Computed values

formula  case  theory  remark  result
hydroxylated monoclinic HfO2(-111), with 2.3 terminal OH and 2.3 bridging OH per nm²  surface O atom (bonded to 3 Hf, and to Hf of the adsorbate; 1.2 Å below the adsorbate-free surface's top heavy atom) beside intact adsorbed Hf(OiPr)4, coverage 0.57 per nm²  PBEsol ΔSCF on r²SCAN+rVV10 geometries  its lab check passed, but had no case like this  EB(O 1s) (adsorbate-free surface E_vac = 0, calibrated to one experimental line) 535.20 eV; O 1s CLS relative to the substrate component -0.15 eV
hydroxyl-terminated α-Al2O3(0001) at a bridging OH coverage of 15.3 nm⁻²  surface O atom (bonded to 2 Al, and to Si of the adsorbate; level with the adsorbate-free surface's top heavy atom; one of 2 alike) beside the adsorbed product of the step O-H* + O-SiHCl2* → (O)2SiHCl* + HCl (earlier: SiHCl3 binds at O-H and loses Cl as HCl), coverage 0.73 × 10¹⁴ cm⁻²  HSE06 ΔSCF on r²SCAN+rVV10 geometries  its lab check passed, but had no case like this; the product may have lower forms  EB(O 1s) (adsorbate-free surface E_vac = 0, calibrated to one experimental line) 535.05 eV; O 1s CLS relative to the substrate component 0.89 eV
orthorhombic Hf0.5Zr0.5O2 between W(001) electrodes  O atom (bonded to 2 Zr at 2.02 to 2.15 Å and 1 Hf at 2.29 Å; 2.1 Å from the defect's centre; 4.0 Å into the orthorhombic Hf0.5Zr0.5O2 from the electrode's outer plane that the polarization points towards) at an O vacancy (2.0 Å into the orthorhombic Hf0.5Zr0.5O2 from the electrode's outer plane that the polarization points towards) in a stack  LAK ΔSCF on r²SCAN geometries  atoms' shifts narrowly missed their lab check; one small model of the interface; the oxide's binding energies are probably too high  O 1s XPS peak position in binding energy (EF = 0, calibrated to one measured peak) 530.61 eV
pristine CoSi2(111) terminated by a complete Si–Co–Si triple layer  O atom (bonded to 2 Si and Co of the surface) of reacted RuO4 (split into O3Ru (on Co and Si) and O (on Co and Si)), coverage 0.91 × 10¹⁴ cm⁻²  PBEsol ΔSCF on r²SCAN+rVV10 geometries  its lab check passed, but had no case like this; other products may be lower  O 1s core-level binding energy (CLBE, Fermi-level reference, aligned to one measured peak) 530.81 eV